First-principles data

| compound | symmetry | case | method | ε∞ used in AMSET |
|---|---|---|---|---|
| Zn₃In₂Te₆ | C2 | temperature: 900, bands: hse06, carriers: holes, doping: 19 | perturbation theory (r2SCAN) | 8.5 |
| NaZn₂InTe₄ | I4̄2m | - | perturbation theory (r2SCAN) | 7.1 |
| Ga₄GeSb₂Te | I4̄2m | temperature: 600, bands: hse06, carriers: electrons, doping: 19 | perturbation theory (r2SCAN) | 14.5 |
| Ba₃SbBO₃ | P6₃/mmc | temperature: 900, bands: hse06, carriers: holes, doping: 19 | perturbation theory (r2SCAN) | 5.0 |
| Y2O2(O2) | C2/m | - | perturbation theory (r2SCAN) | 3.9 |
| BeZnGe2As4 | I-4 | - | perturbation theory (r2SCAN) | 12.2 |
| CdAlSbSe | R3m | - | perturbation theory (r2SCAN) | 8.2 |
| Y₃CuSnSe₇ | P6₃ | - | perturbation theory (r2SCAN) | 8.5 |
| SrTiGeO₅ | P2₁/c | - | perturbation theory (r2SCAN) | 4.2 |
| Na2GeO3 | Cmc21 | - | perturbation theory (r2SCAN) | 2.6 |
| Ba₄ZrO₆ | R3̄c | - | perturbation theory (r2SCAN) | 4.1 |
| LiGe₃SbTe₅ | R3m | - | perturbation theory (r2SCAN) | 29.9 |